DFT results

Fe3Pd5 in P4/mmm | DFT (r2SCAN) | magnetization 1.17 T | spin polarization at the Fermi level -59 %
Ni₂PtGe in P4/mmm | DFT (r2SCAN) | mean Bader charge on nickel atoms 0.14 e | mean Bader charge on platinum atoms -0.76 e | mean Bader charge on germanium atoms 0.49 e
LaCmO₂Br₂ in P4mm | r²SCAN+rVV10 | m_e* 1.10 m_0
Sc6RhPd5 in Cmmm | DFT (r2SCAN) | E_form -0.93 eV/atom
KNiBr₃ in P6₃/mmc | hybrid DFT (HSE06) | size of the largest magnetic moment inside any nickel atomic sphere 1.63 Bohr magnetons
SrMgIrO₆ in P312 | DFT (r2SCAN) | Ir 5d PDOS per atom integrated over occupied states 5.6 | normalized first moment of the occupied Ir 5d projected density of states about E_F -6.56 eV | O 2p PDOS per atom integrated over occupied states 4.9 | normalized first moment of the occupied O 2p projected density of states about E_F -2.78 eV
Sr2Co(SeO3)3 in P-1 | r²SCAN+U | ∂E_g/∂p -19.5 meV/GPa | theoretical V(dE_g/dV) 0.91 eV | theoretical rate of change of the minimum vertical gap with the natural logarithm of volume 0.76 eV | volume dependence of the magnetic moment, ∂ln m/∂ln V 0.00 | bulk modulus 46.5 GPa
La₄NBrCl₄ in C2/m | r²SCAN+rVV10 | interband ε_2 at 0.5 eV 1.5 | interband ε_2 at 0.75 eV 2.2 | interband ε_2 at 1 eV 7.5 | interband ε_2 at 1.25 eV 12 | interband ε_2 at 1.5 eV 13 | interband ε_2 at 2 eV 4.7
Sc₄MgGa₃ in R-3m | DFT (r2SCAN) | average interband ε₂ between 800 and 2500 nm 18
Ca2TeAt2 in P-3m1 | r²SCAN+rVV10 | density of states effective mass for electrons 1.4 m_0 | effective density of states in the conduction band at 300 K 4.3e+19 per cm³ | energy separation to the next conduction band 1.37 eV | effective hole mass 0.96 m_0 | density of states effective mass of holes 1.4 m_0 | hole effective density of states (Nv) at 300 K 4e+19 per cm³
Ca2Y2Rh3 in R-3m | DFT (r2SCAN) | L* 77 | a* 2 | CIELAB b* 12 | chroma in the CIE L*a*b* colour space 12
C₆HN₂OS₄ in Fdd2 | r²SCAN+rVV10 | ρλ along the worst axis 331 ×10⁻¹⁶ Ω m² | spin polarization of the current 100 %